We ran r²SCAN+rVV10 on wurtzite Ga0.75Sc0.25N with In on 12.5% of the cation sites (stress-free, one quasi-random Ga30Sc12In6N48 cell, lowest unconstrained path found for polarization reversal in 48 formula units) (remark: not checked against measurements) and found that its activation barrier for ferroelectric switching is 92.1 meV per formula unit.

We ran HSE06 on r²SCAN+rVV10 geometries on polar orthorhombic (Pca21) HfO2 with Y on 6.25% of the cation sites and Nb on 6.25% of the cation sites (stress-free, one quasi-random Hf28Y2Nb2O64 cell, uniform polarization reversal with the polar and spacer layers swapping roles) (remark: not checked against measurements; may be too low, as this method's own top may lie elsewhere; another path to the same state is lower) and found that its activation barrier for ferroelectric switching is 35.7 meV per formula unit.